Relaxed structures from a DFT study of interstitial H near the interface of Al2O3 on In-terminated InAs(001)

They can include metastable forms and reference structures, such as a clean host or a free molecule. Learned potentials proposed many of the starting structures, and made any amorphous part.

A periodic cell (Al62As40H3In48O104, net moment 1 μB), relaxed in r2SCAN:
257
Lattice="12.2171 0 0 0 12.2171 0 -0.1269 -0.2775 28.9809" pbc="T T T"
In 12.18 2.577 0.026
In 3.337 5.534 0.023
In 2.676 0.524 0.382
In 6.341 8.8 0.537
In 11.995 9.037 0.523
In 6.234 3.036 0.641
In 8.99 6.168 0.594
In 9.281 11.839 0.619
As 1.445 4.378 1.539
As 4.476 7.374 1.666
As 1.514 10.679 1.727
As 10.731 1.364 1.924
As 4.528 1.567 1.954
As 7.451 10.647 2.001
As 10.655 7.474 2.111
As 7.594 4.629 2.157
In 3 9.042 3.192
In 0.107 5.919 3.334
In 9.176 2.949 3.403
In 2.905 3.063 3.357
In 9.073 9.088 3.444
In 0.051 12.078 3.434
In 5.973 -0.022 3.495
In 5.926 6.082 3.509
As 1.504 1.457 4.929
As 7.602 1.455 4.939
As 10.735 4.459 4.899
As 1.548 7.535 4.854
As 4.475 10.527 4.867
As 10.649 10.6 4.932
As 4.428 4.505 4.974
As 7.537 7.58 4.962
In 6.027 2.967 6.43
In 9.123 5.989 6.362
In 12.168 9.009 6.39
In 3.005 12.096 6.407
In 12.168 2.924 6.468
In 2.978 6.057 6.512
In 6.034 9.099 6.472
In 9.11 12.115 6.455
As 4.531 1.395 7.948
As 7.583 4.495 7.921
As 10.624 7.492 7.932
As 1.458 10.574 7.911
As 10.617 1.427 7.982
As 1.45 4.471 7.989
As 4.562 7.544 8.007
As 7.566 10.613 7.996
In 3.029 9.117 9.447
In 12.143 12.077 9.445
In 6.05 -0.077 9.536
In 2.987 2.916 9.461
In 9.069 2.964 9.47
In 12.081 5.935 9.502
In 6.072 5.971 9.513
In 9.088 9.016 9.457
As 1.503 7.496 10.842
As 1.429 1.399 10.984
As 7.568 1.482 11.047
As 4.543 4.384 10.998
As 7.597 7.493 11.034
As 4.493 10.634 11.044
As 10.623 10.556 10.958
As 10.572 4.405 11.089
In 2.956 5.955 12.385
In 0.03 9.015 12.353
In 9.115 -0.105 12.472
In 6.021 9.027 12.501
In 2.969 -0.021 12.566
In 12.101 2.821 12.577
In 9.107 5.996 12.628
In 6.019 2.922 12.657
As 4.38 7.51 13.899
As 10.842 7.51 13.901
As 7.492 10.678 13.926
As 1.445 4.433 13.966
As 1.413 10.583 13.964
As 10.653 1.236 14.192
As 4.468 1.394 14.226
As 7.468 4.542 14.206
In 9.194 9.152 15.132
In 8.772 2.597 15.379
In 3.183 3.285 15.523
In -0.004 5.933 15.52
In 2.925 9.136 15.506
In 5.711 6.003 15.619
H 8.213 7.714 15.607
In 11.999 11.669 15.709
In 5.889 11.872 15.719
O 7.199 1.328 16.009
O 4.73 10.083 16.109
O 10.987 9.897 16.233
O 4.008 5.004 16.509
O 10.856 5.108 16.726
O 6.372 7.536 16.911
O 1.383 6.685 16.976
O 3.76 7.693 17.123
O 1.167 0.057 17.217
Al 5.149 8.754 17.202
O 8.279 9.808 17.241
O 2.386 2.592 17.331
O 8.931 2.663 17.427
O 1.739 9.613 17.47
Al 3.027 6.087 17.584
O 9.72 7.718 17.568
Al 7.936 8.069 17.565
Al 9.779 5.944 17.733
Al 7.257 1.343 17.776
O 11.46 1.791 17.791
O 8.135 5.327 17.843
Al 10.729 9.179 17.815
O 6.016 0.057 17.943
Al 0.927 1.668 17.924
Al 1.33 8.052 18.107
O 8.662 0.451 18.439
Al 1.848 11.131 18.373
Al 8.656 10.942 18.512
Al 8.204 3.766 18.579
O 5.68 9.611 18.6
Al 9.982 1.746 18.704
O 6.722 2.768 18.744
O 10.42 10.646 18.77
Al 2.941 3.11 18.95
O 2.61 4.845 18.946
O 11.98 8.418 18.862
O 3.416 11.487 18.901
Al 5.088 11.225 18.994
O 2.423 7.324 19.287
O 7.548 7.702 19.29
O 5.502 5.102 19.43
O 10.042 5.898 19.474
O 1.599 2.106 19.59
O 9.214 3.046 19.864
Al 6.377 6.484 19.866
O 8.021 10.208 19.936
O 0.773 11.51 19.866
O 4.229 2.608 20.075
Al 5.786 3.519 20.051
Al 11.178 11.496 20.123
Al 6.555 9.14 20.177
O 10.604 0.921 20.295
O 0.233 6.133 20.306
O 5.265 7.796 20.338
Al 1.944 5.667 20.417
O 11.556 3.359 20.505
Al 11.129 5.002 20.518
Al 11.605 7.768 20.496
Al 3.558 7.886 20.521
Al 9.066 6.582 20.843
O 5.532 10.764 20.765
O 9.873 8.135 20.941
Al 0.86 2.785 21.039
O 7.458 6.041 21.218
O 2.973 9.404 21.188
Al 1.527 -0.078 21.402
Al 10.089 2.373 21.362
Al 8.915 9.711 21.405
O 3.101 6.486 21.485
O 10.588 10.517 21.48
O 3.284 0.059 21.607
O 5.924 1.058 21.647
Al 4.224 1.609 21.623
O 6.685 3.556 21.58
O 1.742 4.211 21.582
O 10.107 5.478 21.858
O 0.276 8.264 21.865
O 7.342 8.788 21.914
Al 4.075 10.621 21.933
O 0.823 1.384 22.099
Al 6.589 11.707 22.228
O 8.764 1.649 22.338
O 8.267 11.14 22.332
Al 1.622 9.294 22.409
O 0.834 10.908 22.446
Al 7.067 2.144 22.609
Al 7.077 5.114 22.694
O 3.831 2.662 22.916
O 10.961 2.961 22.95
O 5.277 5.137 23.014
Al 4.031 6.388 22.955
Al 11.397 10.718 23.048
O 4.815 7.907 23.15
O 5.367 10.907 23.177
Al 8.967 0.168 23.436
Al 1.541 4.591 23.373
O 0.141 5.594 23.372
Al 6.528 8.137 23.359
O 10.841 0.174 23.484
O 8.452 4.311 23.514
Al 12.056 1.684 23.624
Al 10.431 4.908 23.572
O 3.026 10.377 23.565
O 1.782 8.185 23.724
O 7.15 0.558 23.786
Al 0.01 7.393 23.759
Al 4.783 3.684 23.914
O 7.227 6.597 23.923
O 2.886 5.578 24.073
O 11.452 9.29 24.084
O 6.348 2.819 24.192
O 1.102 3.146 24.283
O 10.453 6.665 24.278
Al 4.263 11.294 24.448
O 8.897 11.307 24.936
O 6.555 9.027 24.968
Al 2.626 9.137 24.962
O 4.466 0.673 25.056
Al 8.318 3.599 25.12
O 0.612 0.902 25.166
Al 6.496 1.246 25.345
O 10.052 4.118 25.347
Al 7.459 10.431 25.53
O 4.447 4.36 25.562
O 0.415 7.509 25.623
Al 7.227 6.351 25.704
Al 3.584 5.974 25.758
O 3.481 7.791 25.753
Al 11.928 9.186 25.815
O 1.381 10.1 25.834
O 4.195 10.15 25.784
O 8.183 1.991 25.919
Al 1.313 2.439 25.874
Al 10.346 6.808 26.002
O 7.217 4.593 26.148
Al 5.128 8.433 26.111
Al 0.632 11.677 26.151
O 6.422 11.696 26.221
O 5.597 6.724 26.299
O 11.333 10.849 26.283
O 8.636 7.065 26.462
Al 9.673 11.158 26.532
Al 4.11 1.307 26.665
O 5.643 2.176 26.74
Al 5.649 3.959 26.771
O 10.673 8.364 26.842
O 2.661 2.123 26.858
Al 10.924 4.013 26.856
O 8.401 9.953 26.933
O 0.207 3.117 27.032
O 11.425 5.699 27.011
O 2.377 5.674 27.06
Al 0.795 6.598 27.099
Al 5.097 10.922 27.144
Al 8.781 1.803 27.625
O 9.538 0.21 27.684
Al 9.104 8.564 27.737
O 5.524 9.31 27.684
O 4.076 -0.074 27.818
O 0.823 0.016 27.853
O 10.093 2.937 27.985
H 9.169 5.108 28.096
O 5.038 4.256 28.399
H 0.236 11.662 28.372
O 0.947 7.598 28.478
O 7.599 1.619 28.863
O 8.037 7.756 28.933
O 10.089 9.768 28.887

A periodic cell (Al62As40H3In48O104, charge -1), relaxed in r2SCAN:
257
Lattice="12.2171 0 0 0 12.2171 0 -0.1269 -0.2775 28.9809" pbc="T T T"
In 3.337 5.43 0.038
O 10.663 10.642 0.149
In 2.64 0.251 0.344
In 6.349 8.773 0.528
In 8.977 6.147 0.593
In 12.052 9.019 0.642
In 9.032 0.02 0.722
In 6.19 2.991 0.666
As 1.408 4.209 1.431
As 4.472 7.35 1.638
As 4.426 1.486 1.875
As 1.55 10.607 1.86
As 10.753 1.499 1.968
As 7.455 10.634 1.978
As 7.572 4.6 2.147
As 10.623 7.456 2.104
In 2.873 3.024 3.337
In 0.128 5.839 3.259
In 3.076 8.991 3.283
In -0.002 12.084 3.431
In 9.186 3.019 3.485
In 5.909 6.071 3.499
In 9.075 9.1 3.464
In 5.932 12.174 3.467
As 1.519 7.483 4.824
As 1.476 1.443 4.934
As 7.572 1.448 4.902
As 4.406 4.475 4.942
As 10.743 4.521 4.944
As 4.495 10.533 4.918
As 10.642 10.595 4.948
As 7.521 7.575 4.952
In 6.005 2.948 6.421
In 9.099 6.012 6.402
In 12.17 8.98 6.388
In 2.984 12.097 6.431
In 9.076 12.119 6.447
In 12.156 2.927 6.481
In 2.956 6.028 6.496
In 6.043 9.087 6.505
As 7.554 4.482 7.921
As 1.441 10.559 7.918
As 4.515 1.395 7.962
As 10.595 1.421 7.978
As 1.443 4.461 8.003
As 4.54 7.52 7.999
As 10.614 7.503 7.957
As 7.566 10.611 8.015
In 3.018 9.1 9.448
In 12.124 12.072 9.446
In 6.034 -0.085 9.545
In 2.973 2.909 9.484
In 9.049 2.957 9.473
In 12.066 5.926 9.509
In 6.046 5.955 9.519
In 9.078 9.018 9.485
As 1.488 7.489 10.857
As 1.407 1.391 10.994
As 4.523 4.38 11.024
As 7.573 7.481 11.039
As 10.61 10.562 10.98
As 7.552 1.475 11.062
As 10.554 4.397 11.092
As 4.479 10.617 11.05
In 2.935 5.951 12.408
In 0.017 9.017 12.362
In 9.1 -0.103 12.495
In 6 9.01 12.507
In 2.954 -0.032 12.563
In 12.072 2.808 12.584
In 9.084 5.982 12.626
In 6.007 2.917 12.671
As 4.365 7.499 13.93
As 10.821 7.501 13.903
As 7.48 10.654 13.943
As 1.418 4.423 13.982
As 1.398 10.582 13.978
As 10.642 1.227 14.223
As 4.453 1.377 14.234
As 7.457 4.534 14.226
In 9.199 9.147 15.149
In 8.756 2.585 15.389
In 3.164 3.268 15.52
In -0.029 5.931 15.527
In 2.903 9.13 15.508
In 5.698 5.981 15.635
H 8.213 7.714 15.675
In 11.982 11.648 15.723
In 5.873 11.854 15.72
O 7.184 1.31 16.026
O 4.695 10.075 16.152
O 10.98 9.873 16.278
O 3.982 4.983 16.523
O 10.825 5.106 16.732
O 6.34 7.523 16.945
O 1.349 6.669 17.014
O 1.155 0.047 17.242
O 3.724 7.676 17.179
Al 5.114 8.737 17.23
O 2.359 2.59 17.34
O 8.252 9.811 17.262
O 8.913 2.655 17.445
O 1.717 9.606 17.495
Al 2.999 6.062 17.577
O 9.707 7.716 17.611
Al 7.917 8.071 17.56
Al 9.748 5.938 17.738
Al 7.231 1.333 17.787
O 11.438 1.778 17.82
Al 0.906 1.658 17.928
O 8.1 5.322 17.862
Al 10.721 9.166 17.86
O 5.984 0.054 17.964
Al 1.316 8.046 18.134
Al 1.825 11.119 18.397
O 8.635 0.444 18.463
Al 8.636 10.935 18.533
Al 8.182 3.757 18.591
O 5.66 9.6 18.623
Al 9.955 1.737 18.72
O 6.692 2.765 18.747
O 10.396 10.634 18.809
O 11.977 8.428 18.923
Al 2.91 3.108 18.957
O 2.581 4.846 18.959
Al 5.066 11.214 19.004
O 3.388 11.457 18.958
O 2.376 7.331 19.345
O 7.537 7.705 19.301
O 5.462 5.102 19.436
O 10.012 5.872 19.475
O 1.577 2.091 19.596
Al 6.357 6.479 19.847
O 9.175 3.027 19.886
O 0.747 11.493 19.893
Al 5.752 3.517 20.044
O 8.005 10.21 19.966
O 4.197 2.604 20.089
Al 6.544 9.131 20.189
Al 11.156 11.488 20.156
O 10.576 0.911 20.321
Al 1.92 5.679 20.422
O 0.205 6.147 20.355
O 5.247 7.786 20.358
O 11.526 3.357 20.49
Al 11.106 5.002 20.519
Al 3.538 7.882 20.549
Al 11.615 7.79 20.565
Al 9.047 6.584 20.829
O 5.517 10.759 20.78
Al 0.819 2.765 21.031
O 9.87 8.131 20.968
O 7.442 6.025 21.196
O 2.952 9.384 21.254
Al 1.503 -0.096 21.421
Al 10.06 2.367 21.375
Al 8.902 9.706 21.431
O 3.073 6.482 21.514
O 10.58 10.509 21.527
O 3.259 0.052 21.643
Al 4.192 1.611 21.643
O 6.656 3.543 21.569
O 1.702 4.198 21.566
O 5.889 1.044 21.671
O 10.088 5.48 21.86
O 7.326 8.779 21.925
Al 4.059 10.623 21.931
O 0.272 8.25 21.974
O 0.794 1.369 22.097
Al 6.569 11.693 22.25
O 8.734 1.641 22.359
O 8.251 11.123 22.373
Al 1.638 9.303 22.53
O 0.819 10.901 22.482
Al 7.037 2.138 22.604
Al 7.052 5.103 22.666
O 3.787 2.671 22.933
O 10.947 2.95 22.939
O 5.252 5.127 22.99
Al 4.018 6.378 22.967
Al 11.388 10.738 23.103
O 4.795 7.898 23.185
O 5.332 10.89 23.186
Al 1.494 4.546 23.344
O 0.12 5.579 23.407
Al 6.51 8.144 23.37
Al 8.95 0.168 23.464
O 10.819 0.19 23.508
O 8.421 4.301 23.492
Al 12.046 1.668 23.64
Al 10.438 4.924 23.561
O 2.985 10.352 23.617
O 7.127 0.532 23.799
Al -0.022 7.406 23.764
Al 4.755 3.696 23.915
O 7.197 6.586 23.894
O 1.74 8.191 23.869
O 2.83 5.539 24.044
O 6.296 2.8 24.171
O 1.061 3.101 24.247
O 10.45 6.707 24.238
O 11.44 9.347 24.183
Al 4.234 11.277 24.459
O 6.585 9.058 24.966
O 8.918 11.32 24.984
O 4.468 0.653 25.062
Al 8.338 3.593 25.092
Al 2.647 9.137 25.079
O 0.631 0.851 25.196
Al 6.457 1.25 25.326
O 10.059 4.138 25.31
O 4.485 4.476 25.555
Al 7.471 10.461 25.551
Al 3.39 5.911 25.729
Al 7.263 6.306 25.654
O 0.245 7.478 25.692
Al 1.306 2.414 25.847
O 3.548 7.717 25.784
O 4.197 10.118 25.795
O 8.161 1.986 25.873
Al 11.927 9.243 25.914
Al 10.513 6.856 25.972
O 1.395 10.092 25.995
O 7.233 4.567 26.117
Al 5.19 8.407 26.163
O 6.429 11.71 26.243
O 8.727 6.991 26.317
O 11.357 10.892 26.412
Al 0.668 11.737 26.378
O 5.842 6.831 26.482
Al 4.089 1.347 26.649
Al 9.683 11.167 26.592
O 5.641 2.195 26.72
O 2.751 2.34 26.725
Al 5.659 3.987 26.769
Al 10.896 4.007 26.841
O 0.156 3.086 26.959
O 10.619 8.417 26.967
O 8.415 9.943 26.976
O 2.27 5.624 27.054
O 11.393 5.682 27.073
Al 5.094 10.94 27.138
Al 0.748 6.572 27.176
Al 8.903 8.344 27.454
Al 8.733 1.819 27.571
O 9.505 0.251 27.688
O 5.535 9.355 27.708
O 4.035 -0.062 27.762
O 10.024 2.945 27.931
O 0.911 0.283 27.959
H 9.068 5.134 28.057
O 5.074 4.237 28.404
O 0.953 7.66 28.462
In 12.024 2.071 28.828
H 11.172 11.008 28.785
O 7.593 1.544 28.869
O 8.083 7.787 28.884

A periodic cell (Al62As40H3In48O104, charge -1), relaxed in r2SCAN:
257
Lattice="12.2171 0 0 0 12.2171 0 -0.1269 -0.2775 28.9809" pbc="T T T"
In 3.432 5.619 0.112
In 0.688 2.563 0.206
In 6.532 8.732 0.436
In 2.631 0.54 0.465
In 9.346 11.968 0.546
In 6.25 2.949 0.641
In 12.041 9.148 0.623
In 9.284 6.182 0.735
As 1.568 4.605 1.712
As 4.607 7.469 1.677
As 10.838 1.548 1.764
As 1.568 10.718 1.838
As 7.558 10.667 1.929
As 4.577 1.515 2.006
As 7.649 4.639 2.054
As 10.725 7.671 2.303
In 3.101 9.1 3.241
In 9.252 2.991 3.336
In 0.027 0.001 3.394
In 3.033 3.125 3.385
In 6.1 -0.016 3.482
In 0.156 6.07 3.465
In 6.033 6.099 3.474
In 9.094 9.245 3.549
As 1.553 1.523 4.917
As 7.693 1.507 4.93
As 10.77 4.5 4.904
As 1.659 7.626 4.948
As 4.574 10.583 4.9
As 4.539 4.566 5.004
As 7.587 7.62 4.978
As 10.711 10.731 4.992
In 6.106 2.991 6.435
In 9.172 6.028 6.375
In 0.006 9.098 6.416
In 3.046 12.15 6.391
In 9.152 -0.018 6.508
In -0.001 2.969 6.466
In 6.079 9.113 6.504
In 3.063 6.086 6.553
As 7.63 4.535 7.945
As 10.671 7.545 7.938
As 1.515 10.642 7.941
As 4.573 1.436 7.95
As 10.67 1.495 8.024
As 1.494 4.509 8
As 7.605 10.651 8.015
As 4.614 7.58 8.063
In 6.064 -0.058 9.546
In 3.017 2.941 9.471
In 9.101 3.008 9.501
In 12.118 5.973 9.506
In 9.113 9.042 9.473
In 3.057 9.153 9.472
In 12.172 12.115 9.472
In 6.112 5.988 9.551
As 1.535 7.522 10.863
As 1.451 1.434 11.008
As 4.553 4.411 11.022
As 10.651 10.575 10.974
As 7.583 1.506 11.052
As 10.604 4.45 11.107
As 7.623 7.523 11.068
As 4.511 10.661 11.076
In 2.968 5.977 12.426
In 0.047 9.022 12.373
In 9.116 -0.097 12.472
In 6.017 9.033 12.537
In 2.959 -0.014 12.589
In 12.108 2.846 12.594
In 6.016 2.925 12.663
In 9.128 6.019 12.655
As 10.854 7.531 13.93
As 7.488 10.7 13.938
As 1.435 4.458 13.998
As 4.404 7.5 13.96
As 1.405 10.589 13.994
As 10.645 1.242 14.191
As 4.456 1.406 14.237
As 7.478 4.535 14.2
In 9.131 9.118 15.153
In 8.731 2.56 15.372
In 3.175 3.293 15.539
H 8.162 7.657 15.485
In 2.896 9.116 15.539
In -0.034 5.939 15.561
In 5.776 5.984 15.679
In 11.943 11.653 15.72
In 5.846 11.856 15.72
O 7.15 1.314 16.007
O 4.691 10.081 16.148
O 10.935 9.881 16.252
O 4.014 5.012 16.505
O 10.887 5.144 16.851
O 6.373 7.577 16.917
O 1.375 6.716 16.976
O 1.155 0.047 17.186
O 3.746 7.689 17.196
Al 5.124 8.758 17.242
O 2.319 2.624 17.325
O 8.22 9.792 17.263
O 8.861 2.66 17.418
O 1.699 9.607 17.48
Al 3.01 6.08 17.565
O 9.64 7.714 17.604
O 11.381 1.707 17.725
O 8.063 5.302 17.741
Al 7.872 8.083 17.693
Al 7.184 1.337 17.776
Al 9.698 5.936 17.766
Al 10.669 9.173 17.834
O 5.947 0.048 17.935
Al 0.86 1.657 17.865
Al 1.278 8.057 18.138
O 8.587 0.441 18.437
Al 1.805 11.131 18.371
Al 8.596 10.935 18.531
Al 8.096 3.768 18.553
O 5.638 9.609 18.649
Al 9.913 1.742 18.678
O 6.61 2.764 18.717
O 10.359 10.642 18.778
O 2.55 4.881 18.918
O 11.92 8.428 18.889
O 3.358 11.481 18.943
Al 2.827 3.131 18.981
Al 5.037 11.235 19.016
O 5.5 5.113 19.445
O 2.322 7.353 19.36
O 7.47 7.669 19.378
O 1.496 2.054 19.53
O 9.841 5.845 19.527
O 9.074 3.006 19.84
O 0.713 11.493 19.845
O 7.991 10.155 19.945
Al 6.308 6.482 20.018
O 4.099 2.678 20.145
Al 5.702 3.507 20.067
Al 11.123 11.49 20.124
Al 6.492 9.152 20.247
O 10.548 0.916 20.269
O 11.426 3.348 20.309
O 0.109 6.14 20.294
Al 1.847 5.689 20.398
O 5.196 7.812 20.414
Al 11.025 4.985 20.473
Al 11.587 7.807 20.556
Al 3.483 7.888 20.579
O 5.505 10.83 20.775
Al 0.672 2.73 20.929
Al 9.014 6.547 20.977
O 9.856 8.092 21.035
O 2.962 9.446 21.206
Al 9.97 2.359 21.315
Al 1.494 -0.085 21.362
O 1.616 4.136 21.399
O 7.396 6.055 21.375
Al 8.851 9.721 21.45
O 3.033 6.449 21.511
O 10.547 10.498 21.49
O 6.559 3.604 21.591
O 3.222 0.128 21.669
O 5.755 1.19 21.759
Al 4.072 1.759 21.766
O 10.053 5.347 21.917
O 0.366 8.219 21.884
Al 4.049 10.694 21.927
O 0.766 1.368 22.039
O 7.316 8.774 21.972
O 8.688 1.645 22.307
O 8.179 11.184 22.296
Al 6.511 11.861 22.269
O 0.814 10.914 22.426
Al 1.659 9.324 22.487
Al 7.041 2.338 22.795
O 11.002 2.942 22.795
Al 6.948 5.058 22.814
O 3.37 2.934 22.95
Al 3.919 6.44 23.024
Al 11.384 10.72 23.048
O 5.164 5.174 23.083
Al 1.693 4.271 23.234
O 4.803 7.904 23.188
O 5.312 10.957 23.187
O 0.342 5.467 23.275
Al 8.89 0.19 23.416
Al 6.52 8.087 23.419
O 10.789 0.176 23.458
Al 10.825 4.878 23.5
Al 12.017 1.631 23.575
O 2.983 10.321 23.579
O 7.938 3.846 23.678
Al 0.198 7.287 23.705
O 1.951 8.053 23.676
O 7.092 0.598 23.778
Al 4.515 3.797 23.998
O 7.215 6.531 24.026
O 11.571 9.274 24.029
O 2.836 5.419 24.082
O 5.778 2.62 24.168
O 10.684 6.664 24.161
O 0.912 3.077 24.322
Al 4.208 11.213 24.484
O 8.862 11.294 24.899
Al 2.711 9.005 24.993
O 6.554 9.026 24.985
O 4.269 0.578 25.132
O 0.599 0.796 25.124
O 10.168 4.191 25.083
Al 6.271 1.243 25.286
Al 8.451 3.557 25.388
Al 7.434 10.44 25.547
O 0.569 7.459 25.603
O 4.401 4.49 25.692
O 7.934 1.869 25.792
Al 3.289 5.866 25.783
Al 7.278 6.301 25.828
O 3.613 7.624 25.762
Al 11.996 9.129 25.75
O 1.431 9.986 25.788
O 4.167 10.039 25.809
Al 1.12 2.345 25.911
Al 10.427 6.758 25.876
Al 0.685 11.563 26.095
O 7.163 4.547 26.211
Al 5.219 8.394 26.224
O 11.353 10.792 26.182
O 6.33 11.671 26.191
O 8.789 6.893 26.449
Al 9.709 11.153 26.463
Al 3.956 1.319 26.703
O 5.922 6.894 26.71
O 10.751 8.305 26.738
O 2.555 2.245 26.809
O 5.502 2.158 26.791
Al 5.605 3.945 26.83
Al 10.849 3.991 26.758
O 11.452 5.64 26.894
O 8.453 9.917 26.897
O -0.047 2.897 27.13
O 9.359 3.275 27.25
O 2.256 5.635 27.183
Al 0.728 6.605 27.166
Al 5.014 10.943 27.158
Al 8.575 1.732 27.456
O 9.566 0.271 27.552
Al 9.255 8.565 27.7
O 0.963 -0.242 27.777
O 3.968 -0.069 27.836
O 5.529 9.391 27.754
H 0.224 11.604 28.276
O 5.024 4.218 28.479
O 0.854 7.623 28.523
O 10.195 9.842 28.792
O 7.596 1.467 28.858
H 10.289 4.889 28.901
O 8.271 7.684 28.908
